Computed values

Crystal	Symmetry	Functional	Remark	Result
Ca4Au3As	I4/mmm	r2SCAN	-	interband ε2 (0.5 eV) 25; interband ε2 (0.75 eV) 8.2; interband ε2 (1 eV) 6.8; interband ε2 (1.25 eV) 11; interband ε2 (1.5 eV) 16; interband ε2 (2 eV) 22
double perovskite LiPr2RuO6	-	HSE06	4f levels left out	computed band gap 2.56 eV
LiBaInBr4	P21/m	r2SCAN+rVV10	-	nearest neighbours (Li–Br) 2.45 Å; nearest neighbours (Ba–Br) 3.21 Å; nearest neighbours (In–Br) 3.25 Å
NaCa3RhO6	R-3c	r2SCAN	-	quadrupole coupling size (O) 5.53 MHz; highest NQR line (O) 1.62 MHz
C32H36Al2Cl2CrN2S2	P-1	r2SCAN+rVV10	-	nearest neighbours (H–C) 1.08 Å; nearest neighbours (C–C) 1.39 Å; nearest neighbours (N–C) 1.45 Å; nearest neighbours (C–S) 1.76 Å; nearest neighbours (Al–C) 1.97 Å; nearest neighbours (N–Cr) 2.12 Å
UCrB4	Pbam	r2SCAN	-	shear modulus 213 GPa; Young's modulus 484 GPa; Poisson ratio 0.14; density 9.40 g/cm³; hydrostatic bulk modulus 223 GPa; universal anisotropy index 0.26
Rb2Pu2O5	P4/mmm	r2SCAN	-	energy above hull 127 meV/atom; cohesive energy 5.18 eV/atom; density 7.28 g/cm³; formation energy with spin-orbit coupling -2.748 eV/atom
Cs3SrAs2O6	P-3m1	HSE06	-	computed gap of one spin 4.83 eV
Ba2Pt7In12	P-6	r2SCAN	-	computed band gap with spin-orbit coupling 0.00 eV
Sr2ZnIn7	P-4m2	r2SCAN	-	colour CIELAB (L*) 82; colour CIELAB (a*) 0.00; colour CIELAB (b*) -4; colour CIELAB (C*) 4
Na4NpO4(OH)3·2H2O	P-1	r2SCAN	-	computed least direct gap with spin-orbit coupling 1.46 eV
La3NiCu3	Imm2	r2SCAN	-	field gradient Vzz (Ni) -5.45 ×10²¹ V/m²; field gradient's asymmetry (Ni) 0.90; quadrupole coupling size (Ni) 21.3 MHz; highest NQR line (Ni) 12.0 MHz